According to r2SCAN+rVV10, Br6TeTl2 (space group P4/mnc) has a net magnetic moment μ of 0.00 μB/atom.

At the HSE06 hybrid DFT level, HKO (space group P21/c) shows a net magnetic moment μ of 0.00 μB/atom.

At the r2SCAN+rVV10 level, KPdH2 (space group Cmcm) shows a net magnetic moment μ of 0.00 μB/atom.

According to DFT (PBEsol), KPt2 (space group Pmma) has a net magnetic moment μ of 0.00 μB/atom.

According to r2SCAN meta-GGA, Os2ReRu (space group Pmm2) has a net magnetic moment μ of 0.00 μB/atom.

According to HSE06+D3, HgPbS2 (space group C2) has a net magnetic moment μ of 0.00 μB/atom.

According to r2SCAN meta-GGA, Hg4LuMg2Y (space group P4/mmm) has a net magnetic moment μ of 0.00 μB/atom.

According to r2SCAN meta-GGA, BiKSe2 (space group R-3m) has a net magnetic moment μ of 0.00 μB/atom.

According to r2SCAN meta-GGA, GaO3Sc (space group P63/mmc) has a net magnetic moment μ of 0.00 μB/atom.

At the r2SCAN+rVV10 level, BrSbTe3Zn5 (space group P1) shows a net magnetic moment μ of 0.00 μB/atom.

At the r2SCAN+rVV10 level, Ba4Hg (space group Immm) shows a net magnetic moment μ of 0.00 μB/atom.

At the r2SCAN+rVV10 level, BiNa2Rb (space group P63/mmc) shows a net magnetic moment μ of 0.00 μB/atom.

According to r2SCAN meta-GGA, ordered Hf0.5Ti0.5O2 (space group I-4m2) has a net magnetic moment μ of 0.00 μB/atom.

According to HSE06 hybrid DFT, Na4O6TeZn (space group C2) has a net magnetic moment μ of 0.00 μB/atom.

According to r2SCAN meta-GGA, BaNi2Si (space group P63/mmc) has a net magnetic moment μ of 0.00 μB/atom.

At the r2SCAN+rVV10 level, Cl3MgNa (space group R-3) shows a net magnetic moment μ of 0.00 μB/atom.

At the r2SCAN meta-GGA level, GeS2Sr (space group P21) shows a net magnetic moment μ of 0.00 μB/atom.

According to r2SCAN meta-GGA, HfInS2 (space group R-3m) has a net magnetic moment μ of 0.00 μB/atom.

According to r2SCAN+rVV10, Cs3O3SeV (space group R3c) has a net magnetic moment μ of 0.00 μB/atom.

According to r2SCAN meta-GGA, B9Ba4F12N9Zr (space group C2) has a net magnetic moment μ of 0.00 μB/atom.

At the r2SCAN+rVV10 level, Cs2BeInBr5 (space group I4/mcm) shows a net magnetic moment μ of 0.00 μB/atom.

At the DFT-LDA level, LiMo3O8Y (space group P3m1) shows a net magnetic moment μ of 0.00 μB/atom.

According to r2SCAN meta-GGA, Bi2Cs2O6Zr (space group R-3m) has a net magnetic moment μ of 0.00 μB/atom.

According to r2SCAN+rVV10, CCsN (space group R3m) has a net magnetic moment μ of 0.00 μB/atom.

At the r2SCAN meta-GGA level, O2Sb2Te (space group Fmm2) shows a net magnetic moment μ of 0.00 μB/atom.

At the r2SCAN+rVV10 level, Cl3Hg3P (space group P-3m1) shows a net magnetic moment μ of 0.00 μB/atom.

According to r2SCAN+rVV10, ClNa5O2 (space group R3m) has a net magnetic moment μ of 0.00 μB/atom.

According to r2SCAN+rVV10, HgKScSe3 (space group P21/m) has a net magnetic moment μ of 0.00 μB/atom.

At the r2SCAN meta-GGA level, Be2HfRu (space group Cmcm) shows a net magnetic moment μ of 0.00 μB/atom.

At the r2SCAN+D4 level, AsGeSe (space group Cmc21) shows a net magnetic moment μ of 0.00 μB/atom.

At the r2SCAN meta-GGA level, As4CaMn5 (space group C2/m) shows a net magnetic moment μ of 0.00 μB/atom.

According to r2SCAN+rVV10, FO3PSn (space group Pnma) has a net magnetic moment μ of 0.00 μB/atom.